First-principles data

compound & symmetry & system & theory & remark & result & measured \\
\hline
In₃Ga₂P₂As₃ & R3m & at a pressure of 2 GPa & PET-MAD-S 1.6 (machine-learned potential) & - & atomic volume 24.3 Å³/atom & - \\
Mo₂Ir & Fm3̄m & fixed Mo₂Co cell & PBEsol & - & mean distance to the closest neighbouring atom 2.454 Å; average of the 8 shortest interatomic distances from the Ir site 2.454 Å & - \\
DyAlO₃ & R3̄c & fixed PrAlO₃ cell & PBEsol & - & max. atomic spin moment ms 4.830 μ_B & unstrained DyAlO3 (orthorhombic perovskite, Pnma): ordered moment = 9.2 μB (for Dy) \\
CuGaO₂ & I4mm & at a pressure of 12 GPa & PBE+D3(BJ) & - & calculated bandgap 0.00 eV & CuGaO2 (phase not stated) at ambient pressure: optical gap = 3.6 eV (direct absorption edge, at F and L points) \\
Mo₂S₃Te & P3m1 & - & GW (G0W0 from PBE) & - & calculated bandgap 0.79 eV & - \\
SnO & Cmc21 & at 4 GPa & LDA & doubtful & effective mass of electrons 0.20 m0 & - \\
GaAlN2 & R3m & +1% biaxial strain in the (0001) plane & LDA & - & directional harmonic mean hole mass ⟨1/mh*⟩⁻¹ 0.497 m0; E_strain 3.187 meV atom⁻¹; average of the two in-plane principal stresses (tension taken as positive) 4.665 GPa & - \\
beta-Nb₂N & - & biaxially strained by -2.4% in the (0001) plane & PET-OMAD-S (machine-learned potential) & - & E_strain 16.17 meV atom⁻¹; average of the two in-plane principal stresses (tension taken as positive) -8.354 GPa & - \\